{"formula": "Y₃PtIn₅(101̄0) slab", "sg": "P6̄2m", "case": "slab thickness = 19.2 Å", "xc": "hybrid DFT (HSE06)", "calculated band gap [eV]": 0.00}
{"formula": "Fe3Co3Ni", "sg": "I4mm", "case": "(110) surface, 5.2 Å film", "xc": "DFT (r2SCAN)", "calculated band gap [eV]": 0.00}
{"formula": "Hf₆CoSe₂", "sg": "P31m", "case": "Br_Se defect, on 1 of 6 sublattice sites", "xc": "PBEsol+DMFT", "largest lasting moment of a d shell in the paramagnet [μB]": 0.085, "largest instantaneous moment of a d shell [μB]": 1.439}
{"formula": "TiPtCu₄", "sg": "F4̄3m", "xc": "rev-vdW-DF2", "density of states within about 0.4 eV of the Fermi level [states/eV per atom]": 0.494}
{"formula": "Sr2Zn3InAl4", "sg": "P-4m2", "case": "neutral Sr-on-Al antisite (site 1 of 3), 30-atom cell, from the pure elements", "xc": "DFT (r2SCAN)", "remark": "doubtful", "formation energy [eV]": 1.84}
{"formula": "La₂CoGe₂", "sg": "C2/m", "case": "V_La[0] defect (11-fold site), 30-atom supercell", "xc": "DFT (r2SCAN)", "density of states within about 0.4 eV of the Fermi level [states/eV per atom]": 0.766}
{"formula": "Fr₂Na₃Br₅(100) slab", "sg": "C2/m", "case": "slab thickness = 13.2 Å", "xc": "DFT (r2SCAN)", "ionization energy [eV]": 5.63}
{"formula": "ZrSn₃Se₈", "sg": "P1̄", "case": "S_Se defect (site 1 of 4), on 1 of 16 sublattice sites", "xc": "MS-PBEl", "remark": "doubtful: it includes the strain energy of another functional's geometry", "substitution energy [eV]": -0.12}
{"formula": "Ti2Mo2C3", "sg": "R-3m", "case": "neutral Mo vacancy, 28-atom cell, from the pure elements", "xc": "DFT (r2SCAN)", "formation energy [eV]": 4.14}
{"formula": "MnAu₂Al", "sg": "P4/mmm", "case": "V_Au[0] defect, 32-atom supercell, elemental reference states", "xc": "r2SCAN+rVV10", "remark": "not the ground state; doubtful: it includes the strain energy of another functional's geometry", "formation energy [eV]": 1.01}
{"formula": "ZrAu₂Al₂", "case": "film, in (100) orientation,, ca. 8 Å thick", "xc": "hybrid DFT (HSE06)", "calculated band gap [eV]": 0.00}
{"formula": "Cs3CoH6", "sg": "Fm-3m", "case": "(110) surface, 9.3 Å film", "xc": "hybrid DFT (HSE06)", "surface energy [J/m2]": 0.31}
{"formula": "Nb4VC2N3", "sg": "P3m1", "case": "Co substituting for V, 1 in 4", "xc": "hybrid DFT (HSE06)", "remark": "doubtful", "substitution energy [eV]": 2.08}
{"formula": "TaCuGaAl", "sg": "Pmmm", "xc": "HISS", "density of states within about 0.4 eV of the Fermi level [states/eV per atom]": 0.182}
{"formula": "Y2Pd5Ag", "sg": "I4/mmm", "case": "Mg substituting for Ag, 1 in 4", "xc": "DFT (r2SCAN)", "remark": "doubtful", "density of states within about 0.4 eV of the Fermi level [states/eV per atom]": 0.154}
{"formula": "CaNbB4", "sg": "P6/mmm", "case": "(11-20) surface, 4.6 Å film", "xc": "DFT (LDA)", "remark": "doubtful", "density of states within about 0.2 eV of the Fermi level [states/eV per atom]": 0.320}
{"formula": "ScRuSi", "sg": "P6̄2m", "xc": "PET-MAD-S 1.6 (machine-learned potential)", "formation energy [eV/atom]": -0.98}
{"formula": "Pd₂Ag₇", "sg": "P6̄2m", "case": "Li_Ag defect (13-fold site), on 1 of 21 sublattice sites", "xc": "DFT (PBEsol)", "density of states within about 0.4 eV of the Fermi level [states/eV per atom]": 0.311}
{"formula": "InGa2P2Sb", "sg": "Imm2", "case": "(010) surface, 8.2 Å film", "xc": "DFT (r2SCAN)", "surface energy [J/m2]": 0.65}
{"formula": "Rb₂CdF₂Cl₂", "sg": "I4/mmm", "xc": "DFT (PBEsol)", "lowest optical phonon at the zone centre (negative if imaginary) [cm⁻¹]": 52.29}
{"formula": "SnZrCl₆", "sg": "R3̄", "case": "Sb_Sn defect, on 1 of 4 sublattice sites", "xc": "PET-OMat-S (machine-learned potential)", "substitution energy [eV]": 1.67}
{"formula": "BaMgS₂(100) slab", "sg": "Pnma", "case": "slab thickness = 14.3 Å", "xc": "r2SCAN+SOC", "ionization energy [eV]": 5.13}
{"formula": "yttrium fluoroselenide(100) slab", "sg": "P4/nmm", "case": "slab thickness = 11.5 Å", "xc": "HSEsol", "calculated smallest direct gap [eV]": 2.370}
{"formula": "V₈Au", "sg": "I4/mmm", "xc": "DFT (PBEsol)", "elastic constant C33 [GPa]": 300.1, "elastic constant C44 [GPa]": 68.84, "Poisson's ratio (Hill average)": 0.345, "longitudinal speed of sound in a polycrystal [km/s]": 5.952, "transverse speed of sound in a polycrystal [km/s]": 2.897, "elastic Debye temperature [K]": 408.4}
{"formula": "SiS", "sg": "Cmc21", "case": "sheet, 2 layers", "xc": "r2SCAN+D3(BJ)", "electron affinity [eV]": 4.70}
{"formula": "Ti₆MoCo₅", "sg": "C2/m", "xc": "DFT (PBEsol)", "density of states within about 0.4 eV of the Fermi level [states/eV per atom]": 0.948}
{"formula": "La₂Ag₄AlCdIn₂", "sg": "P4mm", "xc": "DFT (PBEsol)", "volume [Å³/atom]": 22.9}
{"formula": "IrBiS", "sg": "P2₁3", "xc": "PET-OMAD-S (machine-learned potential)", "volume [Å³/atom]": 19.2}
{"formula": "Mn₂FeB₂(101) slab", "sg": "P4/mbm", "case": "slab thickness = 5.1 Å", "xc": "BEEF-vdW", "density of states within about 0.2 eV of the Fermi level [states/eV per atom]": 0.743, "spin polarisation near the Fermi level [%]": 12.70, "largest spin moment on one atom [μB]": 3.189}
{"formula": "Fe2Ir", "sg": "Cmcm", "case": "(001) surface, 4.0 Å film", "xc": "DFT (LDA)", "remark": "not the ground state", "net magnetic moment [μB/atom]": 1.64}
{"formula": "La₂Rh₃GaSi₄", "sg": "P4̄m2", "case": "Siᵢ[0] defect, 30-atom supercell, elemental reference states", "xc": "MACE-MPA-0 (machine-learned potential)", "formation energy [eV]": 1.50}
{"formula": "ScCoFeGe₂(100) slab", "sg": "I4̄m2", "case": "slab thickness = 7.7 Å", "xc": "SevenNet-l3i5 (machine-learned potential)", "surface energy [J/m2]": 1.45}